| formula | symmetry | system | method | result |
|---|---|---|---|---|
| In5PBi2Sb2 | R3m | on the lattice of Ga5PBi2Sb2 | HSE12s | calculated band gap 0.00 eV |
| AlB2 | P6/mmm | +1.2% uniaxial strain along [11-20] | SG4 | calculated band gap 0.00 eV |
| orthorhombic PdNiSi2 | Pmn2_1 | - | DFT (PBEsol) | density of states within about 0.2 eV of the Fermi level 0.291 states/eV per atom; shear modulus (Hill average) 69.87 GPa; Young's modulus (Hill average) 185.1 GPa; Poisson's ratio (Hill average) 0.325; longitudinal speed of sound in a polycrystal 6.228 km/s; transverse speed of sound in a polycrystal 3.174 km/s |
| orthorhombic Fr2CuAgTiTe4 | C222 | - | HISS+SOC | calculated band gap 1.85 eV |
| cubic Cs2NaRhF6 | Fm-3m | - | BLYP | energy of formation -2.64 eV/atom |
| tetragonal ZrInGa2 | I-4m2 | with the lattice vectors of ZrInAl2 | DFT (PBEsol) | density of states within about 0.2 eV of the Fermi level 0.310 states/eV per atom; mean Fermi velocity 6.872 10⁵ m/s; Drude plasma energy (mean over directions) 4.812 eV; Drude plasma energy (in the basal plane) 4.939 eV; Drude plasma energy (along c) 4.547 eV; resistivity times mean free path, ρλ (mean over directions) 16.23 10⁻¹⁶ Ω m² |
| orthorhombic PdSe2F | C222_1 | - | DFT (PBEsol) | energy of formation -0.58 eV/atom |
| Cu2HfTe3 | P21/m | - | r2SCAN meta-GGA | lowest optical phonon at the zone centre (negative if imaginary) 23.96 cm⁻¹ |